First-principles data

amorphous Si3N4 surface with 4.3 NH2 nm⁻² and 4.3 NH nm⁻², tricarbonyl(trimethylenemethane)ruthenium adsorbed on a full inhibitor layer of HCOOH (bound by HCOOH + NH2* → CHO2* + NH3; 4.3 per nm²), less one molecule per cell,, 1.16 nm² of surface per supercell by HSE06-D3(BJ)//r2SCAN+rVV10 (remark: not checked against measurements; one patch of a glass that a learned potential made; the slab has a lower form) → molecular adsorption energy (negative if bound) -0.66 eV
AlF3 in amorphous form, reaction Al(PMe3)2* + 3 F* → Al vacancy + AlF3(PMe3)2(g) at a top Al atom (originally bonded to 5 F), periodic surface cell, 1.39 nm² in area by RPBE//r2SCAN+rVV10 (remark: not checked against measurements; a state may be metastable; one site of one small amorphous model) → energy to desorb the etch product 1.35 eV